- grain-boundary diffusion of Si in the fcc Rh Σ5 (001) twist boundary: r²SCAN (remark: this method missed its lab check) migration barrier of the pair of substitutional Si and a vacancy on Rh sites (along [310]) 0.65 eV, migration barrier of the pair of substitutional Si and a vacancy on Rh sites (along [-130]) 0.64 eV, migration barrier of the Si interstitial or interstitialcy (along [310]) 1.54 eV, migration barrier of the Si interstitial or interstitialcy (along [-130]) 1.58 eV